Ta2NbC3 (Immm, no. 71) | r2SCAN | surface energy of the most stable facet and termination in the C-rich limit: 1.68 J/m^2 | work function of the most stable termination of the lowest-energy surface in the C-rich limit: 3.59 eV
AgGeAsS (R3m, no. 160) | r2SCAN | bulk modulus B: 62 GPa
K2Y2B2TeO10 (P21/c) | r2SCAN | calculated smallest direct gap: 3.95 eV
Sr3Sn4Sb(100) (I4/mcm, no. 140) | r²SCAN+rVV10 | surface energy per unit area: 0.74 J/m^2
Sc5Te3 (P6_3/mcm, no. 193) | r²SCAN+rVV10 | elongation of the Wulff polyhedron: 1.07 | flatness of the minimum-surface-energy crystal shape: 1 | relative area of the most exposed facet family in the Wulff construction: 41 % | Wulff-averaged surface energy: 0.87 J/m^2 | formation energy at a particle size of 5 nm: -0.797 eV atom⁻¹ | particle sphericity from the Wulff construction: 0.94
Pd3Te4 (C2/m), element: Te | r²SCAN, initial state alone | mean initial-state EB(Te 3d5/2): 572.81 eV | largest initial-state Te 3d5/2 core-level shift between any two sites: 0.08 eV
Na2HgO2(001) (I4/mmm, no. 139) | r2SCAN | surface energy per unit area: 0.40 J/m^2
Ba2NCl (R-3m, no. 166) | an optimally tuned hybrid with spin-orbit coupling | calculated E_gap: 2.13 eV
Mg3Te2Se (Cc, no. 9) | r2SCAN | atomic volume: 31.1 Å^3/atom
KSbP2Se6 (P2_1, no. 4) | r²SCAN+rVV10 | shear modulus: 10 GPa | Young's modulus of elasticity: 25 GPa
Sr3In4Al2 (Cm) | r2SCAN | E_f: -0.49 eV atom⁻¹
Tb2RuGe2 (C2/m, no. 12), H_i | r2SCAN (remark: 4f moments left out) | E_bind (single H interstitial): 0.90 eV | volume change on inserting one H atom: 0.4 Å3 | change in total magnetic moment of the cell on adding one H atom: 0.00 μ_B
Cu2ZnGeTe3S (P1, no. 1) | HSE06 | calculated E_gap: 0.73 eV
ScTi2O5 (Cmcm, no. 63) | r2SCAN | mass density: 3.80 g/cm^3 | energy above the lowest-energy combination of other phases: 0 meV per atom | cohesive energy per atom: 6.90 eV atom⁻¹
C40 NbSi2 | r2SCAN | E_f: -0.54 eV atom⁻¹ [experimental value: formation enthalpy = -138 kJ/mol (298 K)]
CdIn4Sb4Se (R3m), interstitial P | the study of a defect (r²SCAN+rVV10, against HSE06's band edges) | ΔEf of the defect at midgap under optimal growth conditions for its formation: 2.10 eV | energy to form the interstitial from its elemental reservoir at a mid-gap Fermi level: 1.80 eV